Simulation summary

[r²SCAN with HSE06 band edges] rutile tin dioxide, nickel in an interstitial position (Ni_i) (remark: a lower state may be missing; less sure for a partly filled d or f shell; an unsure finite-size correction; the host's gap may be too narrow): (+3/+2) charge transition level above the VBM = 0.82 eV, (+3/+2) charge transition level below the CBM = 2.04 eV
[DD-RSH-CAM] Dy2O3 in Ia-3, Ta on Dy's site, on the 24d site with 6 O neighbours at a mean 2.28 Å (remark: spin-orbit coupling matters here, and is left out; less sure for a partly filled d or f shell; the host's gap may be too wide): (0/−1) charge transition level above the VBM = 6.16 eV, (0/−1) charge transition level below the CBM = 0.58 eV
[dielectric-dependent range-separated hybrid r²SCAN] Sb on Ga's site in free-standing monolayer GaTe (remark: a charge is only barely stable; such values missed their lab check): (−1/−2) charge transition level above the VBM = 2.78 eV, (−1/−2) charge transition level below the CBM = 0.06 eV, (-1/-2) transition level referenced to vacuum = -3.31 eV
[DD-RSH-CAM + a hydrogenic model with r²SCAN's band mass] ZnInGaO4 in R3m, P on Ga's site (remark: the host's gap may be too wide): (+2/+1) charge transition level above the VBM = 4.36 eV, (+2/+1) charge transition level below the CBM = 0.11 eV, (+1/0) charge transition level above the VBM = 4.44 eV, (+1/0) charge transition level below the CBM = 0.03 eV
[hybrid DFT (HSE06)] Re on Zr's site in free-standing monolayer 1T-ZrS2 (remark: such values missed their lab check): (−1/−2) charge transition level above the VBM = 2.26 eV, (−1/−2) charge transition level below the CBM = -0.21 eV, (-1/-2) transition level referenced to vacuum = -4.85 eV
[r²SCAN with HSE06 band edges] zircon (ZrSiO4), arsenic at the oxygen position (As_O) (remark: an unsure finite-size correction; the host's gap may be too narrow; this method missed its lab check): (+5/+3) charge transition level above the VBM = 2.40 eV, (+5/+3) charge transition level below the CBM = 4.05 eV, (+3/+1) charge transition level above the VBM = 2.73 eV, (+3/+1) charge transition level below the CBM = 3.72 eV
[DFT (r2SCAN)] N on O's site in amorphous In-Ga-Zn oxide (In:Ga:Zn = 1:4:1), at an O site originally bonded to Ga at 1.82 Å, Zn at 1.96 Å, In at 2.08 Å (remark: a learned potential made the glass; not checked against measurements, and a related check on crystals missed; one site in one model): (+1/−1) charge transition level above the VBM = 0.70 eV
[r²SCAN+rVV10] vacant selenium site in free-standing monolayer WSe2 (2H polytype) with both in-plane lattice constants expanded by 2% (remark: such values missed their lab check): (0/−1) charge transition level above the VBM = 1.47 eV, (0/−1) charge transition level below the CBM = -0.02 eV, (0/-1) transition level referenced to vacuum = -3.97 eV
[dielectric-dependent range-separated hybrid r²SCAN] an adatom of H on free-standing monolayer arsenene (buckled honeycomb) (remark: such values missed their lab check): (+1/0) charge transition level above the VBM = 1.28 eV, (+1/0) charge transition level below the CBM = 1.81 eV, (+1/0) transition level referenced to vacuum = -5.02 eV, (0/−1) charge transition level above the VBM = 2.15 eV, (0/−1) charge transition level below the CBM = 0.94 eV, (0/-1) transition level referenced to vacuum = -4.15 eV
[DFT (r2SCAN)] HfZrO4 in Pc, Cu on Hf's site, net spin 3 μB at charge +2 and 4 μB at charge +1, in a metastable form at charge +2 (remark: the same atoms are lower as another defect; may be a broken-symmetry spin state; one charge is never the lowest (negative U); the spin is unsure; one charge would lose its carrier to a band; the host itself traps this carrier about as well; this method missed its lab check): (+2/+1) charge transition level above the VBM = -0.20 eV, (+2/+1) charge transition level below the CBM = 4.67 eV
[r²SCAN with HSE06 band edges] zinc selenide, arsenic at the zinc position (As_Zn) (remark: the host's gap may be too narrow): (+1/0) charge transition level above the VBM = 1.65 eV, (+1/0) charge transition level below the CBM = 0.78 eV, (0/−1) charge transition level above the VBM = 2.15 eV, (0/−1) charge transition level below the CBM = 0.27 eV; vs experiment: ZnSe (F-43m): defect level above the valence band 110 meV, or 0.11 eV (for As, acceptor)
[DFT (r2SCAN)] aluminum nitride, carbon-oxygen pair (C_N–O_N), in its lowest form at each charge (remark: its two charges lie on unlike sites or axes; not checked against measurements): (+1/0) charge transition level above the VBM = 0.70 eV, linear pressure coefficient of ε(+1/0) − E_VBM = 0 meV/GPa, d(EC − ET)/dp, +1/0 level = 42 meV/GPa
[hybrid DFT (HSE06)] O_B next to an adsorbed H atom in freestanding single-layer h-BN (remark: such values missed their lab check): (−1/−2) charge transition level above the VBM = 6.52 eV, (-1/-2) transition level referenced to vacuum = -0.04 eV
[hybrid DFT (HSE06)] one N atom replacing one O atom in amorphous In-Ga oxide (In:Ga atomic ratio 1:5), at an O site originally bonded to Ga at 1.84 Å, Ga at 1.84 Å, Ga at 1.92 Å (remark: a learned potential made the glass; not checked against measurements, and a related check on crystals missed; one site in one model; includes a lasting rearrangement of the glass): (+1/−1) charge transition level above the VBM = 2.18 eV
[r²SCAN with HSE06 band edges + a hydrogenic model with r²SCAN's band mass] indium nitride, chlorine at the nitrogen position (Cl_N) (remark: an unsure finite-size correction; this method missed its lab check): (+2/+1) charge transition level above the VBM = 0.66 eV, (+2/+1) charge transition level below the CBM = 0.02 eV, (+1/0) charge transition level above the VBM = 0.67 eV, (+1/0) charge transition level below the CBM = 0.01 eV
[r²SCAN+rVV10] Al adatom on free-standing monolayer 2H-MoSe2 (remark: depends on the cell's size; such values missed their lab check): (+1/0) charge transition level above the VBM = 1.17 eV, (+1/0) charge transition level below the CBM = 0.40 eV, (+1/0) transition level referenced to vacuum = -4.41 eV
[DFT (r2SCAN)] interstitial O in amorphous Ga-Zn oxide (Ga:Zn = 1:1), at a site where it rests at charge 0 as a peroxide ion, with O bonded to Ga at 1.91 Å, Zn at 2.00 Å, and O bonded to Ga at 1.89 Å, Zn at 2.32 Å (remark: a learned potential made the glass; not checked against measurements, and a related check on crystals missed; one site in one model): (0/−2) charge transition level above the VBM = 0.45 eV
[DFT (r2SCAN)] silicon, substitutional chlorine atom (Cl_Si), net spin 1 μB at charge +2 and 0 μB at charge +1 (remark: the spin is unsure; may be a broken-symmetry spin state; one charge would lose its carrier to a band; this method missed its lab check): (+2/+1) charge transition level above the VBM = -0.06 eV, (+2/+1) charge transition level below the CBM = 0.84 eV
[DD-RSH-CAM + a hydrogenic model with r²SCAN's band mass] α-tin monoxide, silver at the tin position (Ag_Sn) (remark: an unsure finite-size correction; less sure for a partly filled d or f shell; the host's gap may be too wide; this method missed its lab check): (0/−1) charge transition level above the VBM = 0.11 eV, (0/−1) charge transition level below the CBM = 0.39 eV
[dielectric-dependent range-separated hybrid r²SCAN] Ni_S in free-standing monolayer 2H-WS2 (remark: such values missed their lab check): (+1/0) charge transition level above the VBM = 0.30 eV, (+1/0) charge transition level below the CBM = 2.63 eV, (+1/0) transition level referenced to vacuum = -6.13 eV, (0/−1) charge transition level above the VBM = 2.44 eV, (0/−1) charge transition level below the CBM = 0.49 eV, (0/-1) transition level referenced to vacuum = -3.99 eV
[hybrid DFT (HSE06)] sinoite (disilicon dinitride oxide), vacancy on the silicon sublattice (V_Si), net spin 0 μB at charge 0 and 1 μB at charge -1, in a metastable form at charge -1 (remark: one charge is never the lowest (negative U)): (0/−1) charge transition level above the VBM = 3.20 eV, (0/−1) charge transition level below the CBM = 3.39 eV
[HSE06 + a hydrogenic model with r²SCAN's band mass] indium arsenide, lead at the indium position (Pb_In) (remark: spin-orbit coupling matters here, and is left out; this method missed its lab check): (+1/0) charge transition level above the VBM = 0.43 eV, (+1/0) charge transition level below the CBM = 0.00 eV
[hybrid DFT (HSE06)] 3R-molybdenum disulfide in R3m, no. 160, gallium at the molybdenum position (Ga_Mo) (remark: not checked against measurements): (0/−1) charge transition level above the VBM = 0.29 eV, (0/−1) charge transition level below the CBM = 1.05 eV, (−1/−2) charge transition level above the VBM = 0.75 eV, (−1/−2) charge transition level below the CBM = 0.59 eV
[hybrid DFT (HSE06)] a-In-Ga-Zn-O (In:Ga:Zn = 1:3:2) containing an O_i defect, at a site where it rests at charge 0 as a peroxide ion, with O bonded to Zn at 1.98 Å, Zn at 2.07 Å, and O bonded to Ga at 1.85 Å, Ga at 2.13 Å (remark: a learned potential made the glass; not checked against measurements, and a related check on crystals missed; one site in one model; includes a lasting rearrangement of the glass): (0/−2) charge transition level above the VBM = 1.80 eV
[hybrid DFT (HSE06)] monoclinic gallium oxide, molybdenum at the gallium position (Mo_Ga), in its lowest form at each charge (remark: its two charges lie on unlike sites or axes; not checked against measurements): (+3/+2) charge transition level above the VBM = 1.36 eV, linear pressure coefficient of ε(+3/+2) − E_VBM = -26 meV/GPa, d(EC − ET)/dp, +3/+2 level = 72 meV/GPa
[dielectric-dependent range-separated hybrid r²SCAN] Ga-site vacancy in a freestanding two-dimensional GaS monolayer (remark: the defect holds the carrier little better than the perfect sheet does; such values missed their lab check): (+2/+1) charge transition level above the VBM = -0.15 eV, (+2/+1) charge transition level below the CBM = 4.44 eV, (+2/+1) transition level referenced to vacuum = -7.49 eV
[r²SCAN+rVV10] O on Cl's site in free-standing monolayer BiOCl (remark: the same atoms are lower as another defect; such values missed their lab check): (+2/+1) charge transition level above the VBM = 0.07 eV, (+2/+1) charge transition level below the CBM = 3.13 eV, (+2/+1) transition level referenced to vacuum = -7.64 eV, (+1/0) charge transition level above the VBM = 0.24 eV, (+1/0) charge transition level below the CBM = 2.96 eV, (+1/0) transition level referenced to vacuum = -7.47 eV
[hybrid DFT (HSE06)] substitutional N at the O site in a-InGaZnO with In:Ga:Zn = 5:1:3, at an O site originally bonded to Zn at 1.99 Å, In at 2.08 Å, Zn at 2.12 Å, In at 2.19 Å (remark: a learned potential made the glass; not checked against measurements, and a related check on crystals missed; one site in one model; may include the glass's own relaxation): (+1/−1) charge transition level above the VBM = 1.64 eV
[hybrid DFT (HSE06)] tetragonal lead titanate in P4mm, no. 99, niobium at the titanium position (Nb_Ti) (remark: a less sure level; may be too deep; less sure for a partly filled d or f shell; the host's gap is unsure; this method missed its lab check): (+1/0) charge transition level above the VBM = 2.81 eV, (+1/0) charge transition level below the CBM = 0.33 eV
[DFT (r2SCAN)] ferroelectric orthorhombic hafnium oxide, silicon-vacancy pair (Si_Hf–V_O), in its lowest form at each charge (remark: its two charges lie on unlike sites or axes; not checked against measurements): (+2/+1) charge transition level above the VBM = 3.21 eV, linear pressure coefficient of ε(+2/+1) − E_VBM = -45 meV/GPa, d(EC − ET)/dp, +2/+1 level = 56 meV/GPa
[DD-RSH-CAM] ordered In0.125Al0.875N in Cm, no. 8, hafnium at the aluminum position (Hf_Al), an ordered alloy, on the 4b site with 4 N neighbours at a mean 1.89 Å (remark: a lower state may be missing; spin-orbit coupling matters here, and is left out; less sure for a partly filled d or f shell; this method missed its lab check): (+1/0) charge transition level above the VBM = 4.91 eV, (+1/0) charge transition level below the CBM = 0.32 eV
[hybrid DFT (HSE06)] wurtzite GaN in P63mc, Ga on N's site, net spin 3 μB at charge +1 and 2 μB at charge 0: (+1/0) charge transition level above the VBM = 2.14 eV, (+1/0) charge transition level below the CBM = 1.08 eV